Calculated properties

formula & space group & case & functional & remark & migration barrier (within the (001) plane) [eV] & upper bound on the migration barrier (in all three dimensions) [eV] & top of the highest hop in which the guest moves (above the lowest guest-vacancy pair) [eV] \\
\hline
trigonal Ta$_2$C & P$\bar{3}$m1, trigonal & vacancy-mediated Cd diffusion, on Ta's site, paired with a vacancy of Ta & RPBE on r²SCAN geometries & not checked against measurements; activation energies built on it missed their lab check & 3.90 & 6.15 & 2.14 \\